A 2D slab of monoclinic V2CrS6 (C2/m) (layer count 2) was studied in rVV10, where its WF equals 5.75 eV.